Calculated properties

PET-OMAD-S+D3(BJ) (machine-learned potential) run on HgGaAlTe₃Se (P1) finished: bulk modulus B = 36 GPa
revPBE0 run on Li₃RhO₄ (Cmmm), +2% equibiaxial strain in (010) finished: calculated energy band gap = 3.01 eV
PET-OMAD-S (machine-learned potential) run on fluorite-type AuIn₂ finished: bulk modulus B = 68 GPa
r²SCAN run on TaWMo₂P₄ (Fmm2) finished: resistivity ρ at 300 K = 22.4 μΩ·cm
r2SCAN-L run on BGa₄P₄Sb (R3m) finished: D(E) averaged from about 0.2 eV below to about 0.2 eV above EF = 0.078 states/eV per atom
PBEsol run on Sc₄Zn₃Si (R3̄m) finished: ΔHf = -0.49 eV atom⁻¹
r²SCAN run on SnS₂ (Fd3̄m), shear strain of +1.8% between the [001] and [110] directions finished: calculated minimum direct energy gap = 1.544 eV [measured: unstrained SnS2 (CdI2 type, P-3m1): smallest direct gap = 2.88 eV (single crystal, forbidden direct transitions, optical absorption)]
r2SCAN+D3(BJ) run on Ga₂InN₂As (P3m1) finished: D(E) averaged from about 0.2 eV below to about 0.2 eV above EF = 0.086 states/eV per atom